DFT results

Calculations on rhombohedral CaLa₄Al₂ (space group #166) with r2SCAN yield an imaginary part of the interband dielectric function at 0.5 eV of 46, an imaginary part of the interband dielectric function at 0.75 eV of 37, an imaginary part of the interband dielectric function at 1 eV of 31, an imaginary part of the interband dielectric function at 1.25 eV of 31, an imaginary part of the interband dielectric function at 1.5 eV of 30 and an imaginary part of the interband dielectric function at 2 eV of 23.
Calculations on monoclinic C₁₂H₂₀Ge₂O₂ (space group #14) with r2SCAN+rVV10 yield an E_hull of 193 meV per atom, a cohesive energy per atom of 4.40 eV atom⁻¹ and a mass density of 1.57 g/cm3.
Calculations on orthorhombic Er₆CoTe₂ (space group #38) with r2SCAN+rVV10 yield an average Er Bader charge of 0.97 e, an average Co Bader charge of -2.39 e and an average Te Bader charge of -1.72 e.
Calculations on hexagonal Ni₆Si₂B (space group #189) with r2SCAN yield a lightness in the CIE L*a*b* color space of 77, a redness (a*) of -1, a colour coordinate b* of 4 and a CIE 1976 a,b chroma of 4.
Calculations on rhombohedral Sc₄CoPt₂Zn (space group #166) with r2SCAN yield a nearest-neighbour Sc–Co distance of 2.76 angstrom, a nearest-neighbour Sc–Pt distance of 2.78 angstrom and a nearest-neighbour Sc–Zn distance of 2.85 angstrom.
With r2SCAN+rVV10, we obtain for monoclinic Ce₂OBr₃ (space group #12) an effective density of states in the valence band at room temperature of 3.4e+20 per cm³, an energy separation to the next valence band of the same spin of 0.27 eV and a splitting between the highest spin-up and highest spin-down valence states of 0.11 eV.
With HSE06, we obtain for monoclinic CsRb₂GaO₃ (space group #12) a calculated min. direct gap of 4.13 eV and a calculated band gap with SOC of 4.13 eV.
With r2SCAN+U, we obtain for CsCeMo2O8 (space group P-3m1) a m*_DOS (electrons) of 2.4 m₀, an effective DOS N_c (T = 300 K) of 9.2e+19 per cm³, an energy offset of the next same-spin conduction band of 0.00 eV, a separation between the spin-up and spin-down conduction band minima of 0.04 eV, a m_dh* of 25 m₀ and an effective density of states in the valence band at room temperature of 3.1e+21 per cm³.
Calculations on C2H9Ag2N2S3Sb (space group Pc) with r2SCAN+rVV10 yield a conduction-band effective mass of 1.20 m₀.
With r2SCAN+rVV10, we obtain for C13H23BN2 (space group P21) a bulk modulus B_0 of 13 GPa.
Calculations on InAl2N3 (space group Cc) with r2SCAN yield an In-site V_zz of 2.72 ×10²¹ V/m², an In quadrupolar asymmetry parameter η_Q of 0.60, a magnitude of e²qQ/h at the In site of 50.8 MHz and a highest zero-field quadrupole resonance frequency of the In nuclei of 8.23 MHz.
Calculations on hexagonal Tb₅Tl₃ (space group #193) with r2SCAN yield an E_form of -0.45 eV atom⁻¹.